{"formula": "ZnMnRuO6", "sg": "P42nm", "xc": "r²SCAN+U", "Zn 3d electron count per atom (filled states)": 9.9, "occupied Zn 3d band centre relative to the VBM [eV]": -4.89, "Mn 3d electron count per atom (filled states)": 4.8, "occupied Mn 3d band centre relative to the VBM [eV]": -4.46, "Ru 4d electron count per atom (filled states)": 5.5, "occupied Ru 4d band centre relative to the VBM [eV]": -4.71}
{"formula": "Nb2NiZn3", "sg": "P63/mmc", "xc": "r2SCAN meta-GGA", "electronic DOS at the Fermi energy [per eV per atom]": 0.67}
{"formula": "Y6SnAs3S2", "sg": "C2/m", "case": "119Sn Mössbauer spectrum", "xc": "r2SCAN meta-GGA", "Sn Mössbauer shift δ (w.r.t. CaSnO3 or SnO2) [mm/s]": 1.96, "quadrupole splitting ΔEQ of Sn [mm/s]": -0.44, "Vzz(Sn) [×10²¹ V/m²]": 5.12, "Sn-site field-gradient asymmetry parameter": 0.46}
{"formula": "MnGa2Te3S", "sg": "P1", "xc": "r²SCAN+rVV10", "electron effective mass m* [m₀]": 0.65}
{"formula": "Ba2PtNpO6", "sg": "C2/m", "xc": "r2SCAN meta-GGA", "unsigned on-site spin magnetic moment (Np, w/ SOC) [μB]": 0.91}
{"formula": "LiCrAl6", "sg": "P4/mmm", "xc": "r2SCAN meta-GGA", "width of the energy range where the principal components of Re ε differ in sign [eV]": 0.00, "avg. Im ε_inter for λ from 800 to 2500 nm": 53}
{"formula": "LaCeH2Cl4", "sg": "P-6m2", "xc": "r²SCAN+rVV10", "energy above the convex hull [meV per atom]": 1, "cohesion energy [eV/atom]": 4.43, "mass per unit volume [g/cm^3]": 3.94}
{"formula": "Cs6PbF8", "sg": "R-3", "xc": "r2SCAN meta-GGA", "computed direct gap Eg^dir [eV]": 5.37, "computed E_gap with SO coupling [eV]": 4.83}
{"formula": "NbMoRhIr", "sg": "Pmmm", "xc": "r2SCAN meta-GGA", "ε1 at 633 nm": 4.9, "ε2 at 633 nm": 33}
{"formula": "Fr2CeCuCl6", "sg": "Fm-3m", "xc": "HSE06 hybrid DFT", "computed band gap Eg [eV]": 3.93}
{"formula": "orthorhombic WF6", "xc": "r²SCAN + spin-orbit coupling", "spin-splitting energy ΔE (VB) [meV]": 0.00, "valence-band spin-splitting coefficient α [eV Å]": 0.00, "CB spin splitting [meV]": 0.00, "spin-splitting strength α in the conduction band [eV Å]": 0.00}
{"formula": "C12H9Br2NO2S", "sg": "P-1", "xc": "r²SCAN+rVV10", "B/G ratio": 1.97, "P-wave velocity VP [km/s]": 2.99, "transverse sound velocity [km/s]": 1.65, "mean sound speed [km/s]": 1.83, "characteristic Debye temperature Θ [K]": 241, "minimum lattice thermal conductivity [W/(m K)]": 0.68}